Computed values

Calculations on La4Ti3O12 (R-3, No. 148) with DFT-r2SCAN yield a calculated density of 6.32 g cm⁻³, an E_hull (compound itself excluded from the hull) of 9 meV per atom and a cohesive energy of 7.01 eV/atom.
With r2SCAN+rVV10, we obtain for PtTe (R-3m, No. 166) a calculated density of 11.69 g cm⁻³, an E_hull (compound itself excluded from the hull) of -8 meV per atom, a cohesive energy of 4.68 eV/atom and a density of states at the Fermi level of 0.44 per eV per atom.
Calculations on Pb2MgMoO6 (Pnma, No. 62) with r2SCAN+U yield a calculated minimum direct band gap of 1.99 eV.
With DFT-r2SCAN, we obtain for NaZrSb (P4/nmm, No. 129) a calculated density of 4.78 g cm⁻³, an E_hull (compound itself excluded from the hull) of 158 meV per atom, a cohesive energy of 3.65 eV/atom and a density of states at the Fermi level of 0.52 per eV per atom.
With DFT-r2SCAN, we obtain for Mg2PdSb (Fm-3m) a calculated density of 5.93 g cm⁻³, a cohesive energy of 2.88 eV/atom and a density of states at the Fermi level of 0.344 per eV per atom.
With DFT-r2SCAN, we obtain for the (103) face of Ga5Al3As8 (P-4, No. 81) a surface energy σ of 0.97 J/m2.
Calculations on MgGa2SnN4 (I-42m, No. 121) with DFT-r2SCAN yield a calculated density of 5.59 g cm⁻³, an E_hull (compound itself excluded from the hull) of 44 meV per atom and a cohesive energy of 4.26 eV/atom.
Calculations on Y3Te4 (R-3m, No. 166) with vdW-DF-cx yield a magnetic moment per atom of 0.00 μ_B/atom.